With PBE, we obtain for a neutral V_Zn center in orthorhombic Mg1 O2 Zn1 (Cmmm) (32-atom simulation cell) a total magnetization of the cell of 2 Bohr magnetons and a largest local spin magnetic moment μ_spin of 0.315 Bohr magnetons.

Calculations on vanadium incorporated on the Mo sublattice (next to 6 S) in trigonal Mo4 S4 Se1 Te3 (P3m1) (doped with 25% vanadium) with LDA (remark: doubtful: the moment doesn't fit the electron count, so bands are partly filled on this k-mesh) yield a total magnetization of the cell of 0.696 Bohr magnetons and a largest local spin magnetic moment μ_spin of 0.776 Bohr magnetons.

With PW91, we obtain for a neutral F interstitial in CaF2 (Fm-3m) (24-atom cell) a total magnetization of the cell of 1 Bohr magnetons and a largest local spin magnetic moment μ_spin of 0.446 Bohr magnetons.

Calculations on Ni substituting for Cu in Cu2O (Pn-3m) (1 in 16) with AM05 yield a total magnetization of the cell of 0.975 Bohr magnetons and a largest local spin magnetic moment μ_spin of 0.522 Bohr magnetons.

Calculations on N substituting for O (site 2 of 3) in HfSi3O8 (C2/m) (12.5% N) with PBEsol yield a total magnetization of the cell of 1 Bohr magnetons and a largest local spin magnetic moment μ_spin of 0.510 Bohr magnetons.

Calculations on a Sb_Mg center (site 2 of 3) in trigonal Cd3 Mg3 Se1 Te5 (P3m1) (on 1 of 9 sublattice sites) with WC (remark: doubtful: the moment doesn't fit the electron count, so bands are partly filled on this k-mesh) yield a total magnetization of the cell of 0.778 Bohr magnetons and a largest local spin magnetic moment μ_spin of 0.205 Bohr magnetons.

With r2SCAN, we obtain for As substituting for Se in NaLaOSe (R3m) (1 in 13) a total magnetization of the cell of 1 Bohr magnetons and a largest local spin magnetic moment μ_spin of 0.396 Bohr magnetons.

Calculations on S substituting for Br in Ti2N2ClBr (Pmm2) (1 in 4) with LDA (remark: doubtful) yield a total magnetization of the cell of 0.500 Bohr magnetons and a largest local spin magnetic moment μ_spin of 0.312 Bohr magnetons.

With PBE+D3(BJ), we obtain for Cu substituting for Ni in O1-NiO2 (P-3m1) (under -0.5% of biaxial strain in the (0001) plane, 1 in 9) a total magnetization of the cell of 0.999 Bohr magnetons and a largest local spin magnetic moment μ_spin of 0.368 Bohr magnetons.

With PBEsol, we obtain for a neutral V_Pb center (site 2 of 3) in monoclinic Pb5 S3 Se2 (C2/m) (30-atom simulation cell) a total magnetization of the cell of 0.072 Bohr magnetons and a largest local spin magnetic moment μ_spin of 0.004 Bohr magnetons.

Calculations on an I_S center (next to 1 Pt and 2 Zr) in a sheet of Pt1 S2 Se2 Zr1 (doped with 25% iodine) with PBEsol (remark: doubtful) yield a total magnetization of the cell of 0.004 Bohr magnetons and a largest local spin magnetic moment μ_spin of 0.001 Bohr magnetons.

With PBE, we obtain for a neutral Ga_As center in CuAu-ordered Ga₂PAs (32-atom simulation cell) (remark: doubtful: the moment doesn't fit the electron count, so bands are partly filled on this k-mesh) a total magnetization of the cell of 0.866 Bohr magnetons and a largest local spin magnetic moment μ_spin of 0.099 Bohr magnetons.

Calculations on a neutral V_Cd center (next to 3 As, 3 Cd and 1 P) in trigonal As1 Cd2 Mg1 P1 (P3m1) (30-atom simulation cell) with PBEsol (remark: doubtful) yield a total magnetization of the cell of 0.210 Bohr magnetons and a largest local spin magnetic moment μ_spin of 0.017 Bohr magnetons.

With PBEsol, we obtain for a Nb_V center in a sheet of Se2 V1 (14.3% Nb-doped, at an in-plane biaxial strain of +1.5%) (remark: not the ground state; doubtful) a total magnetization of the cell of 3.049 Bohr magnetons and a largest local spin magnetic moment μ_spin of 0.510 Bohr magnetons.

Calculations on a neutral V_Sn center (4-fold site) in gamma-Sn₃N₄ (28-atom simulation cell) with PBEsol yield a total magnetization of the cell of 3.999 Bohr magnetons and a largest local spin magnetic moment μ_spin of 0.519 Bohr magnetons.

Calculations on a Ge_Ga center (site 1 of 2) in rhombohedral Al1 Ga2 In1 S6 (R3) (on 1 of 6 sublattice sites) with PBE+D3(BJ) (remark: doubtful: the moment doesn't fit the electron count, so bands are partly filled on this k-mesh) yield a total magnetization of the cell of 0.875 Bohr magnetons and a largest local spin magnetic moment μ_spin of 0.128 Bohr magnetons.